We ran r²SCAN on tetragonal Na₂NbO₄Rb (I-42m) and found that its volume is 16.8 Å³ per atom.

We ran r²SCAN+rVV10 on chalcopyrite CuGaS₂ and found that its shear modulus is 39 GPa and its Young's modulus is 102 GPa.

When Sc2C (P-3m1) (no spin) is calculated with r²SCAN+rVV10, the density is 3.15 g/cm³, the cohesive energy is 5.92 eV/atom and the states at Fermi level is 0.798 per eV per atom.

We ran the study of adsorption in HSE06 (starting from r²SCAN's structures) on a (001) slab of tetragonal CdCu₂GeSe₄ and found that its adsorption energy of CO by HSE06 is -0.40 eV.